Simulation summary

| formula | symmetry | functional | compression modulus [GPa] |
|---|---|---|---|
| Y2MnNi3Ge4 | P-4m2 | DFT (r2SCAN) | 119 |
| Sc10Ge3Si3 | P-62m | DFT (r2SCAN) | 92 |
| V4P2N | Pbam | DFT (r2SCAN) | 204 |
| Ta4Ru5Al | P4/mmm | DFT (r2SCAN) | 258 |
| Sr2Pd4CuSn3 | P-4m2 | DFT (r2SCAN) | 83 |
| ZrCu2Al4 | P21/m | DFT (r2SCAN) | 115 |
| Sc3Zn4Ge2 | P-62m | DFT (r2SCAN) | 98 |
| LaRuGeN | P4/nmm | DFT (r2SCAN) | 143 |
| CaMoSbO6 | C2/c | r2SCAN+U | 104 |
| Y8NiPd2 | C2/m | DFT (r2SCAN) | 56 |
| W2As3 | C2/m | DFT (r2SCAN) | 144 |
| La8PtSe4S3 | R-3m | r2SCAN+rVV10 | 76 |